formula	space group	case	theory	result
Sm2Co2Cl	R-3m	-	r2SCAN	E_f -0.84 eV/atom
L-LiTa3O8	-	-	r²SCAN+rVV10	D_calc 8.31 g/cm^3; E_compound − E_competing phases -10 meV per atom; cohesive energy of the solid 7.20 eV/atom
FeCo5Ga2	I4/mmm	-	r²SCAN+rVV10	mean atomic volume 11.4 Å³ per atom
Ba3IrO5	P4/mmm	(001) facet, slab: large	RPBE	RPBE ΔE_ads(*H) -0.63 eV; RPBE ΔE_ads(*S) -0.54 eV; hydrogen adsorption energy minus sulfur adsorption energy calculated with the RPBE functional -0.08 eV